Computed values

crystal  case  theory  remark  result
amorphous indium gallium zinc oxide with an atomic ratio of In:Ga:Zn = 3:1:2  O atom (bonded to 2 In and 1 Zn; to 3 In and 1 Zn without the defect; 2.69 Å from the defect) at an O vacancy holding two H (charge +2; as one H on metal and a hydroxyl; the missing O was bonded to 4 In; nearest metals In at 2.1 Å, In at 2.3 Å, In at 2.3 Å, In at 2.6 Å and Ga at 3.5 Å)  LAK on r2SCAN geometries  such values missed their lab check; a learned potential made the glass  ¹⁷O quadrupolar coupling constant C_Q 1.28 MHz
(0001) surface of ruthenium, initially bare, with 1.3 sulfur atoms added per square nanometer  recoil ejection of S from the surface, outward normal impulse on an outermost sulfur atom bound to the surface via 3 ruthenium neighbors, 0.76 nm² simulation cell at 0 K  PBEsol on r2SCAN geometries  the same calculation in r2SCAN missed its lab check on differences between elements' cohesive energies  rigid dissociation energy for loss of neutral S (no atoms relaxed) 6.64 eV
Cl diffusion along the Σ11 (113)[1-10] symmetric tilt grain boundary in bcc Mo  -  GGA-PBEsol  the same calculation in r2SCAN missed its lab check  E_segr vs the solute in its ground-state site in bulk Mo (<0 = bound) -2.27 eV
Re at the coincidence interface of Rh(111) with Ti-terminated TiN(111)  substituting on the most open Rh site, one solute atom per 1.00 nm², matched at 16:13 surface cells, rotated by 13.9°, TiN strained by -0.4% and -0.4%  r²SCAN  not checked against measurements; an idealized interface, with no sites tried inside the TiN  energy change on moving the solute from a substitutional site in bulk Rh to the segregation site 0.89 eV
Ni/Si-terminated NiSi(010) with one Si atom 1.6 Å below the surface replaced by H  b shortest, a intermediate, c longest axis, H at the side of the vacancy, vacancy formation counted  BEEF-vdW on rescaled rev-vdW-DF2 geometries  the same calculation in rev-vdW-DF2 missed its lab check on pure metals; metastable, as a structure with a displaced host atom lies lower  substitutional formation energy of H on the Si site relative to ½ H₂(g) and bulk Si 1.45 eV; ΔE_seg (this site minus the equivalent site at 5.0 Å depth) -0.15 eV
gaseous CH2=C=O  name: ketene  binary-encounter-Bethe (BEB) theory on G0W0 levels//ωB97X-D3(BJ)  not checked against measurements  E(σ_max) for electron-impact ionization 84 eV
second intermediate in the aqueous cleavage of the Si-N bond of Si(SiH3)2(NH2)-NHSiH3 (a cluster model of silicon-rich nitride) by water (helped by H3PO4)  3 further explicit waters, etchant at 1 mol/L, associative path; at this point: adduct  ωB97M-V/SMD//B3LYP-D4  -  Wiberg bond index of the Si–N bond to the leaving group 0.39; IAO charge on the central Si atom 0.91 e; IAO charge on the leaving N -0.95 e; Wiberg bond index (WBI) for the new Si-O bond 0.67
interstitial W in a-SiCN:H with 39 at.% H  q = +3, midgap Fermi level, mean over the most stable site in each supercell  DD-PBE0 on r2SCAN geometries  not checked against measurements; the glass is a bond-switching model; the glass settled further in some cells; this method may prefer other sites  solution energy referenced to the isolated W atom 0.57 eV
4H-silicon carbide  F atom occupying a C lattice site adjacent to a vanadium atom occupying a Si lattice site, 4H polytype, charge 0, spin 1, on the hexagonal site of Si and the quasi-cubic site of C, about Cs symmetry, nucleus: F with 1 Si at 1.65 Å and 1 V at 1.95 Å, part of the defect, 1.95 Å from the atom with the most spin  r2SCAN on HSE06 geometries  rough, as it's sensitive to the k-mesh; in a test radical the isotropic part was over 25% off the all-electron value  isotropic ¹⁹F hyperfine coupling constant 10.2 MHz; anisotropic hf coupling A_aniso of ¹⁹F (A∥ = A_iso + 2A_aniso) 14.3 MHz
germanium  Fe on a lattice site (Fe(Ge)), at the measured lattice, charge -2, spin 2, about D2d symmetry, nucleus: Ge with 4 Ge at 2.45 Å, 7.99 Å from the atom with the most spin, mean of 8 alike  HSE  the isotropic part lacks core polarization  principal HFCC A(⁷³Ge), smallest in magnitude -0.89 MHz; germanium-73 hyperfine tensor eigenvalue with the middle absolute value -0.89 MHz; ⁷³Ge A-tensor eigenvalue of largest magnitude -1.05 MHz
the reaction CH3* → CH2* + H* on Al/Co-terminated CoAl(110) precovered with 7.7 CH3 per nm²  0.91 nm² cell  harmonic transition-state theory on rev-vdW-DF2  this method missed its lab check on clean surfaces' barriers; the program warned about an electronic state  log10 of the forward rate coefficient in s⁻¹ at 200 °C 8.8; log10 of the forward rate coefficient in s⁻¹ at 300 °C 9.6; log10 of the forward rate coefficient in s⁻¹ at 400 °C 10.1
clean tetragonal SrTiO₃(001) with TiO₂ as the outermost layer  etch step SOCl2(g) → 2 Cl (each on 1 Ti) + SO (on 2 O and 1 Ti) (SOCl2 breaking its S-Cl bond), 1.21 nm² surface cell  r2SCAN+rVV10  -  ZPVE correction to ΔE_rxn (product relative to separated reactants) 0.09 eV